## perovskite-type BaTiO₃/BaZrO₃ superlattice with (001) interfaces, 1 and 1 cation planes in turn, stress-free, space group Amm2
r2SCAN+rVV10 results
remark: not checked against measurements
effective coordination number of Ti: 4.4
largest deviation of Ti from its ideal lattice site: 0.24 Å
average Zr bond length: 2.088 Å
shortest Zr–ligand distance: 2.064 Å
effective coordination number of Zr: 6
largest deviation of Zr from its ideal lattice site: 0.06 Å